Calculated properties

nitrided SiO2 on 4H-SiC(11-20), interstitial H (charge -1; 3.8 Å into the 4H-SiC from the interface; nearest its centre are H at 0.0 Å, Si at 1.8 Å and Si at 1.8 Å) in a stack / PBEsol on HSE06 geometries (remark: atoms' shifts narrowly missed their lab check; one small model of the interface) / initial-state Si 2p binding-energy shift caused by the defect (mean over 3 atoms 3.6 Å from the defect's centre): -0.43 eV